Compound	System	Functional	Remark	d(C–Hf) of the new bond in the product [Å]
a-HfOF2	ligand transfer F* + Si(CH3)4 → CH3* + SiF(CH3)3, which hands CH3 to a top Hf atom (originally bonded to 6 F), 1.39 nm² surface cell	r2SCAN+rVV10	one site of one small amorphous model	2.16